Simulation summary

stannite Cu2HgGeS4 (space group I-42m) by mBEEF => calculated widest band gap in the vicinity of the Fermi level 0.397 eV, calculated E_LUMO − E_HOMO 0.397 eV [experiment: Cu2HgGeS4 (high-temperature orthorhombic, Pmn21): band gap = 1.6 eV]